Calculated properties

Calculations on WSnNb6S16 [Pm, no. 6] with MS-PBEl (remark: doubtful: it includes the strain energy of another functional's geometry) yield a mixing energy relative to Nb3WS8 and Nb3SnS8 in the R3m structure of 38.19 meV atom⁻¹.